ordered Ba0.5Sr0.5 (311) surface (Fd-3m), 11.5-Å-thick slab by r2SCAN → mean distance to the closest neighbouring atom 4.150 Å, vertical distance between the film's topmost and bottommost nuclei 11.16 Å, minimum nearest-neighbour distance 4.067 Å
La5AgIn4 (110) surface (P4/mmm), 10.4-Å-thick slab by r2SCAN → mean distance to the closest neighbouring atom 3.294 Å, vertical distance between the film's topmost and bottommost nuclei 8.405 Å, minimum nearest-neighbour distance 3.116 Å
orthorhombic MnNiGe (010) surface (Pnma), 3.6-Å-thick slab by r2SCAN → mean distance to the closest neighbouring atom 2.379 Å, vertical distance between the film's topmost and bottommost nuclei 2.532 Å, minimum nearest-neighbour distance 2.325 Å
Y3Bi2S (11-20) surface (P-3m1), 8.4-Å-thick slab by r2SCAN → mean distance to the closest neighbouring atom 2.896 Å, vertical distance between the film's topmost and bottommost nuclei 7.177 Å, minimum nearest-neighbour distance 2.710 Å
Sc4Ru3Si, (110)-oriented film, ~9 Å thick, indexed on the ordered crystal's axes, outermost Ru replaced by Os by PBEsol → mean distance to the closest neighbouring atom 2.683 Å, vertical height h between the lowest and highest atoms 7.198 Å, distance from a substituted site to the nearest host atom in the film 2.619 Å
Ir2NiGe4 (C2/m), (001) surface, 11.1 Å film by r2SCAN → mean distance to the closest neighbouring atom 2.388 Å, vertical distance between the film's topmost and bottommost nuclei 8.618 Å, minimum nearest-neighbour distance 2.360 Å
Mn3Ga2Al (Cmmm), (100) surface, 5.7 Å film by r2SCAN → mean distance to the closest neighbouring atom 2.653 Å, vertical distance between the film's topmost and bottommost nuclei 4.144 Å, minimum nearest-neighbour distance 2.643 Å
TiS5 (Cmcm), 2D sheet, 1L by r2SCAN+D3(BJ) → mean distance to the closest neighbouring atom 2.251 Å, vertical height h between the lowest and highest atoms 4.792 Å, length of lattice vector a 3.351 Å, unit-cell parameter b 11.33 Å
Au5Al (10-10) surface (P-62m), 8.6-Å-thick slab by PBEsol → mean distance to the closest neighbouring atom 2.687 Å, vertical distance between the film's topmost and bottommost nuclei 7.003 Å, minimum nearest-neighbour distance 2.602 Å
Pd2AuSn4 (110) surface (C2/m), 3.7-Å-thick slab by r2SCAN → mean distance to the closest neighbouring atom 2.609 Å, vertical distance between the film's topmost and bottommost nuclei 2.558 Å, minimum nearest-neighbour distance 2.566 Å
PbRu2O6 (10-11) surface (P-31m), 13.4-Å-thick slab by r2SCAN → mean distance to the closest neighbouring atom 1.921 Å, vertical distance between the film's topmost and bottommost nuclei 13.39 Å, minimum nearest-neighbour distance 1.680 Å
β-TiCu4 (001) surface, 19.2-Å-thick slab by r2SCAN → mean distance to the closest neighbouring atom 2.507 Å, vertical distance between the film's topmost and bottommost nuclei 17.88 Å, minimum nearest-neighbour distance 2.444 Å
MnCo5 (P4/mmm), (110) surface, 5.2 Å film by PBEsol → mean distance to the closest neighbouring atom 2.415 Å, vertical distance between the film's topmost and bottommost nuclei 4.049 Å, minimum nearest-neighbour distance 2.379 Å
La3Cu4P4O2 (I4/mmm), (101) surface, 3.9 Å film by r2SCAN → mean distance to the closest neighbouring atom 2.286 Å, vertical distance between the film's topmost and bottommost nuclei 3.014 Å, minimum nearest-neighbour distance 2.184 Å
Mo3VSe7Te (Cm), 2D sheet, number of layers: 2 by r2SCAN+D3(BJ) → mean distance to the closest neighbouring atom 2.512 Å, vertical height h between the lowest and highest atoms 9.967 Å, average interlayer distance d 6.454 Å
Ta4N5, (100) film, about 14 Å thick, with C for the outermost N by PBEsol → mean distance to the closest neighbouring atom 2.054 Å, vertical height h between the lowest and highest atoms 13.23 Å, distance from a substituted site to the nearest host atom in the film 2.150 Å
La2PtSe (P63/mmc), (11-20) surface, 8.2 Å film by r2SCAN → mean distance to the closest neighbouring atom 2.879 Å, vertical distance between the film's topmost and bottommost nuclei 6.415 Å, minimum nearest-neighbour distance 2.816 Å
Zr4NiGe (100) surface (I422), 6.5-Å-thick slab by r2SCAN → mean distance to the closest neighbouring atom 2.669 Å, vertical distance between the film's topmost and bottommost nuclei 4.878 Å, minimum nearest-neighbour distance 2.589 Å
ZrFe4Si2 (001) surface (P4_2/mnm), 3.7-Å-thick slab by r2SCAN → mean distance to the closest neighbouring atom 2.476 Å, vertical distance between the film's topmost and bottommost nuclei 2.389 Å, minimum nearest-neighbour distance 2.386 Å
Cs2HgClBr3 (100) surface (Immm), 8.2-Å-thick slab by HSE06 → mean distance to the closest neighbouring atom 2.952 Å, vertical distance between the film's topmost and bottommost nuclei 6.012 Å, minimum nearest-neighbour distance 2.594 Å
Cs2TcBr6 (111) surface (Fm-3m), 12.1-Å-thick slab by r2SCAN → mean distance to the closest neighbouring atom 2.789 Å, vertical distance between the film's topmost and bottommost nuclei 9.092 Å, minimum nearest-neighbour distance 2.514 Å
VNi2Ge, (010) film, about 8 Å thick (on the ordered crystal's own axes), with Pd for the outermost Ni by PBEsol → mean distance to the closest neighbouring atom 2.393 Å, vertical height h between the lowest and highest atoms 6.195 Å, distance from a substituted site to the nearest host atom in the film 2.494 Å
ordered YPt2In0.5Al0.5 (10-10) surface (P-3m1), 3.8-Å-thick slab by r2SCAN → mean distance to the closest neighbouring atom 2.633 Å, vertical distance between the film's topmost and bottommost nuclei 2.397 Å, minimum nearest-neighbour distance 2.607 Å
AgSn2As3 (010) surface (Cc), 12.8-Å-thick slab by PBEsol → mean distance to the closest neighbouring atom 2.545 Å, vertical distance between the film's topmost and bottommost nuclei 10.95 Å, minimum nearest-neighbour distance 2.511 Å
Zr3C2N, (10-10) film, about 8 Å thick ({211} on the underlying cubic axes), with Si for the outermost C by PBEsol → mean distance to the closest neighbouring atom 2.275 Å, vertical height h between the lowest and highest atoms 8.736 Å, distance from a substituted site to the nearest host atom in the film 2.766 Å
CoNiSi2 (P21), (100) surface, 13.2 Å film by r2SCAN → mean distance to the closest neighbouring atom 2.263 Å, vertical distance between the film's topmost and bottommost nuclei 12.40 Å, minimum nearest-neighbour distance 2.196 Å
SrMgZn2 (11-20) surface (R-3m), 6.9-Å-thick slab by PBEsol → mean distance to the closest neighbouring atom 2.815 Å, vertical distance between the film's topmost and bottommost nuclei 4.837 Å, minimum nearest-neighbour distance 2.645 Å
Sr2MgSb2 (100) surface (Cmc2_1), 7.1-Å-thick slab by HSE06 → mean distance to the closest neighbouring atom 2.986 Å, vertical distance between the film's topmost and bottommost nuclei 5.232 Å, minimum nearest-neighbour distance 2.786 Å
CaRuRhC2 (I-4m2), (100) surface, 7.4 Å film by r2SCAN → mean distance to the closest neighbouring atom 2.064 Å, vertical distance between the film's topmost and bottommost nuclei 7.081 Å, minimum nearest-neighbour distance 1.849 Å
Ca2N2S (C2/c), (010) surface, 7.7 Å film by r2SCAN → mean distance to the closest neighbouring atom 1.968 Å, vertical distance between the film's topmost and bottommost nuclei 6.495 Å, minimum nearest-neighbour distance 1.183 Å
Hf4InC2As (11-20) surface (P-6m2), 6.7-Å-thick slab by r2SCAN → mean distance to the closest neighbouring atom 2.336 Å, vertical distance between the film's topmost and bottommost nuclei 5.746 Å, minimum nearest-neighbour distance 2.140 Å
BaIn3Bi (100) surface (I4mm), 9.8-Å-thick slab by PBEsol → mean distance to the closest neighbouring atom 3.108 Å, minimum nearest-neighbour distance 2.879 Å